DFT results

* Hf2Co2Pt (P4/mbm, No. 127): AM05 volume 14.9 Å^3/atom